Calculated properties

DFT-HSE06 run on Na3InI2Cl4 [P-1], +3% biaxial strain in the (001) plane (remark: doubtful: two programs disagree under PBEsol) finished: longest Cl bond length in the first coordination shell = 3.171 Å
mBEEF run on ordered Cd₀.₄Mg₀.₄Zn₀.₂Se [R3m] finished: orientationally averaged effective hole mass (harmonic average) = 0.470 m_0
DFT-r2SCAN run on ordered Cd₀.₂Mg₀.₈S₀.₂Se₀.₈ [Imm2] finished: theoretical minimum direct band gap = 2.640 eV
PET-OMat-S (machine-learned potential) run on Ca₃Na₃P₂Sb [P-62m] finished: bulk elastic modulus = 38 GPa
DFT-r2SCAN run on ordered Mg₀.₄Hg₀.₄Zn₀.₂S [I-4m2] finished: orientationally averaged effective hole mass (harmonic average) = 0.465 m_0
DFT-r2SCAN run on TiAg₃KSe₄ [P-43m] finished: atomic volume = 29.1 Å³ per atom
HSE12s run on Nb2CoIr3 [C2/m] (remark: doubtful: the cell and its end members may not have kept one structure) finished: excess enthalpy over a mechanical mixture of Fd-3m NbCo₂ and Fd-3m NbIr₂ = -406.2 meV atom⁻¹
SG4 run on ordered Sr₀.₅Ca₀.₅B₂C₂ [I422] finished: formation energy from the elements = -0.27 eV atom⁻¹
DFT (LDA) run on Rb2NaP [P63/mmc], -0.75% biaxial strain in the (0001) plane (remark: without LO-TO splitting) finished: top zone-centre optical mode = 188 cm-1
DFT-PBEsol run on HfZnLa₂O₆ [R-3] (remark: without LO-TO splitting) finished: top zone-centre optical mode = 703 cm-1
PET-OMat-S (machine-learned potential) run on Ba4Tl3InAs4 [Cm] finished: G_Hill = 16.89 GPa, Young's modulus (Voigt–Reuss–Hill average) = 42.53 GPa, Poisson's ratio (Voigt–Reuss–Hill average) = 0.259, longitudinal wave velocity of the polycrystalline aggregate = 2.888 km s⁻¹, speed of sound (shear waves, polycrystal) = 1.646 km s⁻¹, Debye characteristic temperature from elastic data = 166.5 K
DFT-PBEsol run on ordered Ga₂Si₀.₅Ge₀.₅Te [I-4] finished: theoretical band gap = 0.58 eV
DFT-r2SCAN run on Y₄CS₃ [I4/mmm] finished: resistivity ρ at 300 K = 26.6 μΩ cm
r2SCAN+rVV10 run on Ni₆ZnTi [Cmmm], in the unit cell of ZrTiNi₆ finished: electronic DOS in a window of about ±0.2 eV centered on the Fermi energy = 1.008 states/eV per atom, DOS spin polarization near E_F = -60.54 %, maximum local spin moment = 0.551 Bohr magnetons
r2SCAN+rVV10 run on α-FeBiO₃ finished: total magnetic moment per atom = 0.00 μB/atom [experiment: FeBiO3 (perovskite): saturation moment per atom 0.01 μB (in a saturating field, 5 K, weak ferromagnetism of canted antiferromagnet, epitaxial film, SQUID magnetometry)]
PET-OMat-S (machine-learned potential) run on Al₂InN₃ [P-3m1], uniaxial strain ε = +3% along [1-100] finished: strain energy per atom = 8.797 meV atom⁻¹, longitudinal stress in uniaxial tension (+) or compression (−) = 9.079 GPa
DFT-HSE06 run on Zn₂PCl₂ [C2/m], in the unit cell of Hg₂PCl₂ finished: theoretical band gap = 2.66 eV
DFT-PBEsol run on ordered Mg₀.₅Cd₀.₅O [R3m] finished: softest optical mode frequency at q = 0 (negative if unstable) = 86.37 cm-1
DFT-HSE06 run on ZrTa₂Ge₆ [C222] finished: theoretical band gap = 0.00 eV
r2SCAN+rVV10 run on Zn2MnI6 [P-31m] finished: total magnetic moment per atom = 0.56 μB/atom
N12 run on Be4Se3O [P-43m], +1% uniaxial strain along [110] finished: theoretical band gap = 1.56 eV
DFT-PBEsol run on Li2InGaTe4 [I-4] finished: atomic volume = 30.8 Å³ per atom
PET-OMat-S (machine-learned potential) run on Mg4CuAl [I422] finished: atomic volume = 19.6 Å³ per atom
LAK run on Ba2MgSe2I2 [I4/mmm] finished: theoretical band gap = 2.37 eV